{"formula": "Si4C", "sg": "Imm2", "xc": "r²SCAN", "lattice constant a [angstrom]": 3.502, "b [angstrom]": 17.64, "lattice parameter c [angstrom]": 5.047}
{"formula": "V2Fe4Ni3Pt3", "sg": "I4/mmm", "xc": "optPBE-vdW", "calculated band gap [eV]": 0.00}
{"formula": "FeMnCaSi2", "sg": "I-4m2", "case": "aluminum incorporated on the iron sublattice (Al(Fe)), on 1 of 5 sublattice sites", "xc": "MACE-MPA-0 (machine-learned potential)", "energy of substitution [eV]": 0.11}
{"formula": "InZnSc(10-10) surface", "sg": "P-62m", "case": "d_slab = 6.6 Å", "xc": "r²SCAN", "mean NN distance [angstrom]": 2.825, "slab thickness d between the centres of the outermost atoms [angstrom]": 5.026, "shortest interatomic distance [angstrom]": 2.776}
{"formula": "TiHf2Se4Te2", "sg": "C2/m", "case": "2D form, 1 layer thick", "xc": "HISS", "remark": "doubtful", "calculated min. direct gap [eV]": 0.335}
{"formula": "W3Ta", "case": "thin (010)-oriented layer, ≈9-Å-thick layer, film plane {110} in the underlying cubic frame, outermost Ta exchanged for Mo", "xc": "r²SCAN", "remark": "doubtful", "mean density of states in a window of roughly ±0.2 eV centred on EF [states/eV per atom]": 0.662}
{"formula": "Al2In2PAs3", "sg": "P3m1", "case": "neutral phosphorus-on-indium antisite defect (P(In)) (site 2 of 2), 32 atoms per supercell", "xc": "evGW0@r²SCAN", "calculated widest band gap in the vicinity of the Fermi level [eV]": 0.328, "calculated highest occupied to lowest unoccupied eigenvalue gap [eV]": 0.328}
{"formula": "Ga6ZnCa2(110) surface", "sg": "C2/m", "case": "d_slab = 15.1 Å", "xc": "HISS", "remark": "doubtful: it includes the strain energy of another functional's geometry", "surface energy [J m⁻²]": 0.81}
{"formula": "Cu2NiMo", "sg": "P4mm", "case": "platinum incorporated on the nickel sublattice (Pt(Ni)), on 1 of 8 sublattice sites", "xc": "HSE06", "energy of substitution [eV]": -0.87}
{"formula": "α-HgS", "case": "tungsten incorporated on the mercury sublattice (W(Hg)), on 1 of 12 sublattice sites", "xc": "LDA", "remark": "doubtful: it includes the strain energy of another functional's geometry", "energy of substitution [eV]": 1.56}
{"formula": "Al5Cu2", "sg": "I4/mmm", "xc": "GGA-PBEsol", "mean density of states in a window of roughly ±0.2 eV centred on EF [states/eV per atom]": 0.379}
{"formula": "In3Ag2Au3(10-11) surface", "sg": "P63/mcm", "case": "d_slab = 11.0 Å", "xc": "SOGGA", "E_vac − EF [eV]": 4.32}
{"formula": "CuMn2As2O8(001) surface", "sg": "P-1", "case": "d_slab = 6.2 Å", "xc": "r²SCAN", "largest on-site spin moment [Bohr magnetons]": 4.220}
{"formula": "MnSc6As2", "sg": "P-62m", "xc": "LDA", "mean density of states in a window of roughly ±0.2 eV centred on EF [states/eV per atom]": 0.741}
{"formula": "InCuTe2", "sg": "R3m", "xc": "SG4", "mean density of states in a window of roughly ±0.4 eV centred on EF [states/eV per atom]": 0.155}
{"formula": "Y2S3(010) surface", "sg": "Pnma", "case": "d_slab = 5.7 Å", "xc": "HSE06", "surface energy [J m⁻²]": 0.84}
{"formula": "Sn2TiTe2Se4", "sg": "C2/m", "xc": "PBEsol+DMFT", "maximum long-time d-shell magnetic moment in the paramagnetic phase [Bohr magnetons]": 0.159, "max. instantaneous d moment [Bohr magnetons]": 1.489, "quasiparticle mass enhancement": 1.052}
{"formula": "Zr2N2Te", "sg": "P-3m1", "xc": "SCAN", "mean density of states in a window of roughly ±0.4 eV centred on EF [states/eV per atom]": 0.108}
{"formula": "CrW2TiN2", "sg": "P4mm", "xc": "GAM", "calculated band gap [eV]": 0.00}
{"formula": "Mo4TaTi", "sg": "Cmmm", "case": "neutral tantalum-on-titanium antisite defect (Ta(Ti)), pure-element reservoirs, 36-atom supercell", "xc": "PET-OMAD-S (machine-learned potential)", "defect formation energy [eV]": 0.10}
{"formula": "Mo2AgLaO8", "sg": "I-4", "xc": "HSE12s", "calculated band gap [eV]": 4.18}
{"formula": "GaAu2PdSc4", "sg": "R-3m", "case": "indium incorporated on the gallium sublattice (In(Ga)), on 1 of 4 sublattice sites", "xc": "LDA", "remark": "doubtful: it includes the strain energy of another functional's geometry", "energy of substitution [eV]": 0.37}
{"formula": "AlZn2AgAu4", "sg": "R-3m", "xc": "HSE06", "mean density of states in a window of roughly ±0.4 eV centred on EF [states/eV per atom]": 0.225}
{"formula": "AlCu6Co(11-20) surface", "sg": "R-3m", "case": "d_slab = 10.1 Å", "xc": "HSE06", "calculated band gap [eV]": 0.00}